DFT results

1. monoclinic Cs3LaTm2Se6 (C2/m): HSE06 hybrid DFT (remark: 4f levels left out) calculated E_g 2.70 eV